Calculated properties

PBE0-D3(BJ)//ωB97X-D3(BJ) gives the gas-phase dissociative electron attachment e⁻ + Si(NMe2) → Si + NMe2⁻ (remark: not checked against measurements) a minimum energy thermochemically required for the reaction at 0 K of 3.46 eV.
ωB97M-V//ωB97X-D3(BJ) gives the gas-phase dissociative ionization e⁻ + SiCpCl3 → SiCpCl2 + Cl⁺ + 2 e⁻ (remark: not checked against measurements) a minimum energy thermochemically required for the reaction at 0 K of 17.83 eV.
B2GP-PLYP-D3(BJ)//ωB97X-D3(BJ) predicts that the formation of the Si(SiH₃)₂⁺/H⁻ ion pair in electron collisions with free SiH(SiH₃)₂ molecules (remark: not checked against measurements) has a minimum energy thermochemically required for the reaction at 0 K of 10.28 eV.
CCSD(T)//ωB97X-D3(BJ) predicts that the gas-phase dissociative electron attachment e⁻ + FeMe2 → FeMe + CH3⁻ (remark: not checked against measurements; spin-contaminated) has a minimum energy thermochemically required for the reaction at 0 K of 2.70 eV.
ωB97M-V//ωB97X-D3(BJ) gives the gas-phase dissociative electron attachment e⁻ + IrMeF3 → IrF3 + CH3⁻ (remark: not checked against measurements; a ground state's spin is unsure) a minimum energy thermochemically required for the reaction at 0 K of 2.04 eV.
r2SCAN-D4//ωB97X-D3(BJ) gives the gas-phase dissociative electron attachment e⁻ + IrH2F → IrH2⁻ + F (remark: not checked against measurements; a ground state's spin is unsure) a minimum energy thermochemically required for the reaction at 0 K of 3.26 eV.
r2SCAN-D4//ωB97X-D3(BJ) gives the electron-induced dipolar dissociation of gaseous Y(OH)₃ into Y(OH)₂⁺ and OH⁻ (remark: not checked against measurements) a minimum energy thermochemically required for the reaction at 0 K of 9.14 eV.
r2SCAN-D4//ωB97X-D3(BJ) predicts that the gas-phase dissociative ionization e⁻ + Ta(NtBu)Cl3 → Ta(NtBu)Cl2 + Cl⁺ + 2 e⁻ (remark: not checked against measurements) has a minimum energy thermochemically required for the reaction at 0 K of 17.99 eV.
B2GP-PLYP-D3(BJ)//ωB97X-D3(BJ) predicts that the dissociative attachment process e + RuF(NH₂) → F⁻ + Ru(NH₂) in the gas phase (remark: not checked against measurements) has a minimum energy thermochemically required for the reaction at 0 K of 1.64 eV.
ωB97M-V//ωB97X-D3(BJ) predicts that the gas-phase ion-pair formation e⁻ + Hf(NH2)2(NMe2) → Hf(NH2)2⁺ + NMe2⁻ + e⁻ (remark: not checked against measurements) has a minimum energy thermochemically required for the reaction at 0 K of 9.60 eV.
B2GP-PLYP-D3(BJ)//ωB97X-D3(BJ) predicts that the FeH(CO)₂⁺ + H + 2e⁻ channel in electron ionization of gaseous FeH₂(CO)₂ (remark: not checked against measurements; a ground state's spin is unsure; spin-contaminated; a structure keeps a stray imaginary mode) has a minimum energy thermochemically required for the reaction at 0 K of 9.90 eV.
CCSD(T)//ωB97X-D3(BJ) gives the gas-phase dissociative electron attachment e⁻ + CuO → Cu⁻ + O (remark: not checked against measurements) a minimum energy thermochemically required for the reaction at 0 K of 1.60 eV.